[HSE06 on r²SCAN geometries] amorphous InGaZnO4 quenched at 3 K/ps, H atom (neighbours In at 1.77 Å (which has 4 O), In at 2.44 Å (5 O); nearest O at 2.47 and 2.50 Å) at an O vacancy holding one H (charge -1; as H on metal; the missing O was bonded to 1 In, 1 Ga and 2 Zn; nearest metals Ga at 1.7 Å, Zn at 1.9 Å, In at 2.4 Å, Zn at 2.5 Å and Ga at 3.5 Å) (remark: such values missed their lab check, which had only other elements; a learned potential made the glass; it may ionize in a larger cell; metals trap two of the electrons, and in HSE06 such forms are almost never as stable as charge +1): quadrupole coupling C_Q of ²H = 0.058 MHz, field-gradient asymmetry η = 0.06